First-principles data

According to HSE06, V_O near the orthorhombic HfO2(100)/amorphous Al2O3 interface (0.8 Å into the orthorhombic HfO2 from interface 1, at a site bonded to 1 Al + 2 Hf) (remark: one site in one model; this method missed its lab check; includes rebonding) has an optical (+2 → +1) transition level above the o-HfO2 VBM of 5.78 eV, an E_rel (q: +2 → +1, after the vertical transition) of 1.26 eV, an optical (+1 → +2) transition level above the o-HfO2 VBM of 2.94 eV, an E_rel (q: +1 → +2, after the vertical transition) of 1.58 eV and a configuration coordinate displacement ΔQ for the +2/+1 transition of 4.6 amu^½ Å.